{"compound": "ReW3Se4Te4", "space_group": "P3m1", "method": "r2SCAN+rVV10", "energy of formation [eV per atom]": -0.22}
{"compound": "Ta2LiKO6", "space_group": "R32", "method": "DFT-PBEsol", "energy of formation [eV per atom]": -2.68}
{"compound": "Ga3Al5N8", "space_group": "P3m1", "system": "P3m1 order with 38% unlike pairs", "method": "PET-MAD-S 1.6 (machine-learned potential)", "energy of formation [eV per atom]": -1.28}
{"compound": "marcasite CrSb2", "method": "DFT-PBEsol", "remark": "not the ground state", "energy of formation [eV per atom]": 0.10}
{"compound": "Cu2In5", "space_group": "I4/mmm", "method": "PET-OMat-S (machine-learned potential)", "energy of formation [eV per atom]": 0.07}
{"compound": "GaBAsSb", "space_group": "Pmm2", "method": "DFT-r2SCAN", "energy of formation [eV per atom]": 0.10}
{"compound": "Sr2GeTe3", "space_group": "P-3m1", "method": "DFT (LDA)", "remark": "doubtful: it includes the strain energy of another functional's geometry", "energy of formation [eV per atom]": -1.15}
{"compound": "Sn4Co7", "space_group": "P-6m2", "method": "DFT-r2SCAN", "remark": "doubtful: it includes the strain energy of another functional's geometry", "energy of formation [eV per atom]": 0.22}
{"compound": "PbMgSe2", "space_group": "R3m", "method": "DFT-PBEsol", "energy of formation [eV per atom]": -0.71}
{"compound": "IrO2", "space_group": "P42/mnm", "method": "r2SCAN+D3(BJ)", "energy of formation [eV per atom]": -0.95, "lab value": "formation enthalpy -249.4 kJ/mol, or -0.8616 eV/atom (tetragonal, 298 K)"}
{"compound": "AuScC", "space_group": "P63mc", "method": "PET-MAD-S 1.6 (machine-learned potential)", "energy of formation [eV per atom]": 0.02}
{"compound": "BiGeSbTe4", "space_group": "I-4m2", "method": "DFT-r2SCAN", "energy of formation [eV per atom]": -0.02}
{"compound": "NbHfO4", "space_group": "P-4m2", "method": "DFT-PBE", "remark": "doubtful: it includes the strain energy of another functional's geometry", "energy of formation [eV per atom]": -2.90}
{"compound": "Pb3SmGd2Ge2", "space_group": "Cmcm", "method": "PBE+U", "energy of formation [eV per atom]": -0.42}
{"compound": "VWS3Te", "space_group": "P3m1", "method": "PBE+D3(BJ)", "energy of formation [eV per atom]": -0.72}
{"compound": "TaMoC2", "space_group": "C2/m", "method": "DFT-r2SCAN", "energy of formation [eV per atom]": -0.32}